surface reaction Ru(TMM)(CO)3(ads) → Ru(CO)3(ads) + TMM(ads) on Ru(10-15), tmm: trimethylenemethane by harmonic transition-state theory on RPBE//rev-vdW-DF2 (remark: an earlier saddle may be higher; it probably has a faster way to split; no saddle was found on the path) -> log10 of the forward rate constant in s⁻¹ at 200 °C 12.9, log10 of the forward rate constant in s⁻¹ at 300 °C 13.1, log10 of the forward rate constant in s⁻¹ at 400 °C 13.1, log10 of the backward rate constant in site⁻¹ s⁻¹ at 300 °C and unit coverages 3.2, log10 of the reactive uptake coefficient per gas-surface collision at T = 300 °C 0.0
CH2CO + O → CHCO + OH reaction with all species adsorbed on Mo(110) by harmonic transition-state theory on optB88-vdW//rev-vdW-DF2 (remark: the same calculation in rev-vdW-DF2 missed its lab check on barriers) -> log10 of the forward rate coefficient in s⁻¹ per surface site at 200 °C, for unit coverages of the reactants -2.2, log10 of the forward rate coefficient in s⁻¹ per surface site at 300 °C, for unit coverages of the reactants 0.6, log10 of the forward rate coefficient in s⁻¹ per surface site at 400 °C, for unit coverages of the reactants 2.5, log10 of the backward rate constant in site⁻¹ s⁻¹ at 300 °C and unit coverages 5.8